orthorhombic EuMgF4 (Cmc21, #36) was studied in r2SCAN+rVV10, where its volume equals 13.1 Å³ per atom. Within DFT (r2SCAN), rhombohedral CaS2O6 (R-3m, #166) is found to have a volume of 17.5 Å³ per atom.